{"formula": "LuScAl2O6", "sg": "I-42m", "xc": "r2SCAN meta-GGA", "lowest optical phonon at the zone centre (negative if imaginary) [cm⁻¹]": -252.7}